Calculated properties

1. LaIrSi3 (space group I4mm, tetragonal), neutral V_Si center (4-fold site), 25 atoms per supercell, pure elements as reference: GGA-PBE (remark: doubtful: it includes the strain energy of another functional's geometry) formation energy 2.08 eV